First-principles data

- β-SrHN, (010) slab, 3.9 Å film: TASK (remark: doubtful) theoretical E_gap 2.46 eV
- Ni3Fe [P4/nmm]: PBEsol theoretical E_gap 0.00 eV
- NiTaTe2 [Pmna], free-standing 2D crystal, 2 layers: vdW-DF-C09 theoretical E_gap 0.00 eV
- GaMo2C MAX phase [P63/mmc], (10-10) slab, 5.3 Å film: HISS theoretical E_gap 0.00 eV; vs measured: bulk GaMo2C (MAX phase, P63/mmc): band gap = 0 eV (a metal, no gap)
- Ni6TiSi3Ge [Amm2]: HSE06 theoretical E_gap 0.00 eV
- HfSi2 [P21/m]: HSE06 theoretical E_gap 0.00 eV; vs measured: HfSi2 (Cmcm): band gap = 0 eV (metallic, no gap)
- Ir5CuAl4 [P4/mmm], (110) surface, 8.4 Å film: HISS theoretical E_gap 0.00 eV
- BaCaZn [P4/mmm]: r²SCAN theoretical E_gap 0.00 eV
- In2Sb2S3Te3 [Pm], free-standing 2D crystal, 1 layer: HSE06+D3(BJ) theoretical E_gap 0.00 eV
- Sc2Sr2O5 [C2/m], (010) slab, 4.1 Å film: HISS theoretical E_gap 4.60 eV
- Zn3Cd2Se2Te3 [Cm], (010) slab, 6.4 Å film: HSE06 theoretical E_gap 2.47 eV
- AgAuPdY [I-4m2], (100) slab, 8.3 Å film: HSE06 theoretical E_gap 0.00 eV
- PtLaGe3 [P2/m]: HISS theoretical E_gap 0.00 eV
- Al2Ga3P4Sb [R3m], (11-20) slab, 5.9 Å film: HISS theoretical E_gap 0.92 eV
- Hf3S4Se2 [P31m], sheet, 4 layers: HSE06+D3 theoretical E_gap 1.61 eV
- TiZrTe3 [P21/m], (010) slab, 7.6 Å film: HSE06 theoretical E_gap 0.35 eV